DFT results

Sn3GaAu [C2/c] by r2SCAN -> gold 5d density of states at the Fermi energy per eV per gold atom 0.095, gallium 4s density of states at the Fermi energy per eV per gallium atom 0.10, gallium 4p density of states at the Fermi energy per eV per gallium atom 0.28, tin 5s density of states at the Fermi energy per eV per tin atom 0.083, tin 5p density of states at the Fermi energy per eV per tin atom 0.42
Y5CaS6 [C2/m] by r2SCAN -> calcium 3d density of states at the Fermi energy per eV per calcium atom 0.24, yttrium 4d density of states at the Fermi energy per eV per yttrium atom 0.71, sulfur 3p density of states at the Fermi energy per eV per sulfur atom 0.064
AlMg2Y [P4/mmm] by r2SCAN -> yttrium 4d density of states at the Fermi energy per eV per yttrium atom 0.99, aluminum 3p density of states at the Fermi energy per eV per aluminum atom 0.58
Mg3Sc2Ca [P4/mmm] by r2SCAN -> calcium 3d density of states at the Fermi energy per eV per calcium atom 0.72, scandium 3d density of states at the Fermi energy per eV per scandium atom 1.06
Pd9Mg2Ca [P4/mmm] by r2SCAN -> calcium 3d density of states at the Fermi energy per eV per calcium atom 0.16, palladium 4d density of states at the Fermi energy per eV per palladium atom 0.95
IrRuFeGe [F-43m] by r2SCAN -> iron 3d density of states at the Fermi energy per eV per iron atom 1.15, ruthenium 4d density of states at the Fermi energy per eV per ruthenium atom 0.37, iridium 5d density of states at the Fermi energy per eV per iridium atom 0.35, germanium 4s density of states at the Fermi energy per eV per germanium atom 0.034, germanium 4p density of states at the Fermi energy per eV per germanium atom 0.11
PtTa3N [P2_1/m] by r2SCAN -> tantalum 5d density of states at the Fermi energy per eV per tantalum atom 0.70, platinum 5d density of states at the Fermi energy per eV per platinum atom 0.25, nitrogen 2p density of states at the Fermi energy per eV per nitrogen atom 0.093
Ga3Cu2Eu [P6/mmm] by r2SCAN -> europium 5d density of states at the Fermi energy per eV per europium atom 0.38, europium 4f density of states at the Fermi energy per eV per europium atom 0.86, copper 3d density of states at the Fermi energy per eV per copper atom 0.078, gallium 4s density of states at the Fermi energy per eV per gallium atom 0.038, gallium 4p density of states at the Fermi energy per eV per gallium atom 0.24
Zn5Ti2Ge [Pbam] by r2SCAN -> titanium 3d density of states at the Fermi energy per eV per titanium atom 1.15, zinc 3d density of states at the Fermi energy per eV per zinc atom 0.010, germanium 4s density of states at the Fermi energy per eV per germanium atom 0.004, germanium 4p density of states at the Fermi energy per eV per germanium atom 0.078
Sn3PtV12 [Pmmm] by r2SCAN -> vanadium 3d density of states at the Fermi energy per eV per vanadium atom 1.13, platinum 5d density of states at the Fermi energy per eV per platinum atom 0.36, tin 5s density of states at the Fermi energy per eV per tin atom 0.013, tin 5p density of states at the Fermi energy per eV per tin atom 0.16
Cu4Y3Ge2Si2 [Immm] by r2SCAN -> yttrium 4d density of states at the Fermi energy per eV per yttrium atom 0.29, copper 3d density of states at the Fermi energy per eV per copper atom 0.080, germanium 4s density of states at the Fermi energy per eV per germanium atom 0.004, germanium 4p density of states at the Fermi energy per eV per germanium atom 0.087, silicon 3p density of states at the Fermi energy per eV per silicon atom 0.23
AgNi3Si6 [R-3m] by r2SCAN -> nickel 3d density of states at the Fermi energy per eV per nickel atom 0.12, silver 4d density of states at the Fermi energy per eV per silver atom 0.062, silicon 3p density of states at the Fermi energy per eV per silicon atom 0.14